{"compound": "Fe₃Co₂Ir₃", "space_group": "P4/mmm", "method": "DFT-r2SCAN", "E_f [eV atom⁻¹]": -0.10}
{"compound": "Ti₅N₂ (3 1 1̄)", "space_group": "C2/c", "method": "DFT-r2SCAN", "work function Φ [eV]": 3.05}
{"compound": "RbGe3As3", "space_group": "Pnma", "system": "temperature: 300, bands: hse06, carriers: holes, doping: 19", "method": "strained cells' stresses (r2SCAN)", "longitudinal elastic modulus (AMSET input) [GPa]": 41}
{"compound": "rutile rhodium dioxide", "method": "DFT-r2SCAN", "mass per unit volume [g/cm3]": 7.18, "decomposition energy ΔEd (compound minus competing phases) [meV/atom]": -206, "cohesive energy Ec [eV atom⁻¹]": 4.66, "N(EF) [per eV per atom]": 0.44, "expt.": "density 7.2 g/cm³"}
{"compound": "NiMn₂F₆", "space_group": "R3", "method": "r2SCAN+U", "V/N [Å³ per atom]": 13.4}
{"compound": "Nb₄NiGe", "space_group": "I422", "method": "DFT-r2SCAN", "V/N [Å³ per atom]": 16.3}
{"compound": "Cs₄MgZn₅Te₈", "space_group": "C2", "method": "r2SCAN with the gap of HSE06, with independent particles", "optical constant k of the film at 248 nm": 1.64, "n (film, λ = 248 nm)": 2.75}
{"compound": "NbV₂", "space_group": "P6₃/mmc", "method": "DFT-r2SCAN", "E_f [eV atom⁻¹]": -0.06}
{"compound": "BaCu₂SiTe₄", "space_group": "Cc", "system": "temperature: 600, bands: hse06, carriers: holes, doping: 19", "method": "r2SCAN's bands fitted to HSE06's (with spin-orbit coupling)", "band gap used in the calculation (HSE06 with spin-orbit coupling) [eV]": 0.93}
{"compound": "BeTa₂SiO₈", "space_group": "I4̄m2", "system": "temperature: 300", "method": "DFT-HSE06", "κph at room temperature along the most thermally conductive direction, from the BTE at the HSE06 level [W m⁻¹ K⁻¹]": 15.58, "average lattice thermal conductivity without isotope scattering at room temperature from the Boltzmann transport equation using HSE06 [W m⁻¹ K⁻¹]": 14.97, "τ_4ph⁻¹/τ_tot⁻¹ for heat-carrying phonons at room temperature (HSE06, Boltzmann equation) [%]": 4.0, "phonon mean-free-path at a normalised accumulated thermal conductivity of 0.5 at room temperature (Peierls–Boltzmann equation, HSE06) [nm]": 61.1, "a-axis lattice thermal conductivity at room temperature (BTE, HSE06) [W m⁻¹ K⁻¹]": 15.58, "BTE-calculated LTC along the b axis at room temperature using HSE06 [W m⁻¹ K⁻¹]": 15.58}
{"compound": "Li₄Al₂₀O₃₁", "space_group": "P1", "method": "DFT-r2SCAN", "shear modulus G [GPa]": 129, "tensile modulus [GPa]": 320}
{"compound": "Cu₂Ta₄O₁₁", "space_group": "C2/c", "system": "temperature: 300", "method": "Boltzmann equation in r2SCAN+U", "average lattice thermal conductivity at room temperature (r2SCAN+U) [W m⁻¹ K⁻¹]": 2.29, "mean relative phonon linewidth at room temperature (r2SCAN+U) [%]": 3.3, "relative contribution of phonon coherences to the lattice thermal conductivity at room temperature (BTE, r2SCAN+U) [%]": 28.47}